Calculated properties

Crystal & Symmetry & Theory & Result \\
\hline
GaAg$_2$AsSe$_4$ & I$\bar{4}$ & r²SCAN+rVV10 & mean atomic volume 26.0 Å³/atom \\
In$_5$AgMg$_4$ & P4/mmm & r²SCAN & average Bader volume per Mg atom 8.2 Å^3; average Bader volume per Ag atom 20.4 Å^3; average Bader volume per In atom 33.6 Å^3 \\
Sn$_4$Cu$_2$EuSr & Amm2 & r²SCAN & formation enthalpy -0.48 eV per atom \\
CrV$_4$Ti & P4/mmm & r²SCAN & Ti 3d contribution to N(E$_F$) in states per eV per Ti atom 0.95; V 3d contribution to N(E$_F$) in states per eV per V atom 0.90; Cr 3d contribution to N(E$_F$) in states per eV per Cr atom 0.60 \\
Cu5ScS4 & Immm & r²SCAN & Cu 3d orbital occupancy per atom 9.8; Cu 3d-band center vs. VBM (occupied states) -2.70 eV; Sc 3d orbital occupancy per atom 1.8; S 3p orbital occupancy per atom 5.0; S 3p-band center vs. VBM (occupied states) -4.99 eV \\
Zn$_2$MgO$_3$ & P$\bar{3}$m1 & r²SCAN & magnitude of C$_Q$(Zn) 0.674 MHz; highest ν$_{NQR}$(Zn) 0.202 MHz \\
AuBi & Cmcm & r²SCAN & electronic density of states N(E$_F$) with SO coupling 0.44 per eV per atom \\
RuMg$_2$Y$_3$ & Cmmm & r²SCAN & volume-normalized absorption cross section of a small nanosphere in water (400–700 nm) 19 μm²/μm³; volume-normalized absorption cross section of a small nanosphere in water (700–1350 nm) 6.9 μm²/μm³ \\
C$_{13}$H$_{13}$FN$_2$OS & P$\bar{1}$ & r²SCAN+rVV10 & m$_e$* at 5° from b 10 m0; electron eff. mass (15° off the (100) normal) 36 m0 \\
Al$_4$CoLa$_2$Ge$_2$ & I4/mmm & r²SCAN & G 59.0 GPa; Young's modulus E 143 GPa; Poisson's ratio ν 0.21; calculated density 5.41 g/cc; B 83.1 GPa; A^U 0.11 \\
Ag$_8$OF$_6$ & R$\bar{3}$ & r²SCAN & ρ × λ (worst axis) 381 ×10⁻¹⁶ Ω m² \\
PtMn$_2$Ta & P4/mmm & r²SCAN & CIE L* 81; CIELAB red-green coordinate a* -2; yellowness (b*) 3; C* (CIELAB color) 3 \\